YAlN₂ [P3m1, #156] (biaxial ε∥ = -1%, (0001) plane) was studied in PBEsol, where its harmonic average of the effective mass of holes over crystal directions equals 1.438 mₑ, its G_VRH equals 40.82 GPa, its isotropic Young's modulus in the Voigt–Reuss–Hill (VRH) scheme equals 111.8 GPa, its elastic stiffness constant C11 equals 208.7 GPa and its elastic stiffness constant C12 equals 93.62 GPa.

Within PBEsol, cubic rubidium telluride (-1% [001] uniaxial strain) is found to have a bulk elastic modulus of 13 GPa.

Within r2SCAN, Al3N2P [P3m1] is found to have a bulk elastic modulus of 138 GPa.

WCo₂Al [P4/mmm, #123] was studied in PBE, where its calculated band gap equals 0.00 eV.